{"formula": "Hf3TaTi2N6", "sg": "C2/m", "case": "-4.5% biaxial strain in the (001) plane, other dimensions held", "xc": "revTPSS", "density of states within about 0.4 eV of the Fermi energy [states/eV per atom]": 0.357}